First-principles data

wurtzite AlN (space group P63mc), Ga on Al's site next to S on N's site, charge 0, spin 1/2, about Cs symmetry, nucleus: Al with 4 N at 1.89 to 1.92 Å, 2.64 Å from the atom with the most spin, mean of 2 alike
functional: PBEsol on HSE06 geometries
remark: the isotropic part lacks core polarization
²⁷Al isotropic hyperfine coupling constant: 5.06 MHz
axial part b of the aluminum-27 hyperfine interaction (A∥ = A_iso + 2b): 4.92 MHz

theta-aluminium oxide, N_{O}–V_{Al} pair, charge 0, spin 1, on the Al site with 4 O at a mean 1.77 Å and the O site with 3 Al at a mean 1.83 Å, about Cs symmetry, nucleus: Al with 4 O at 1.76 to 1.84 Å and 1 N at 2.30 Å, 2.3 Å from the atom with the most spin, mean of 2 alike
functional: DFT-HSE06
remark: the isotropic part lacks core polarization
²⁷Al isotropic hyperfine coupling constant: -4.25 MHz
axial part b of the aluminum-27 hyperfine interaction (A∥ = A_iso + 2b): 1.79 MHz